Computed values

Q: What does PET-OMat-S (machine-learned potential) give for Ga<sub>2</sub>Sn<sub>4</sub>BiAs [Aem2] ((001)-plane biaxial strain: +1.2%)?
A: The strain energy E<sub>s</sub> is 1.520 meV atom⁻¹ and the average in-plane normal stress (+ tensile, − compressive) is 0.627 GPa.

Q: What does r2SCAN give for CdHgSTe [P3m1] (ε<sub>biax</sub> = +1.5% in the (11-20) plane, all other strains zero)?
A: The strain energy E<sub>s</sub> is 3.964 meV atom⁻¹ and the average in-plane normal stress (+ tensile, − compressive) is 1.496 GPa.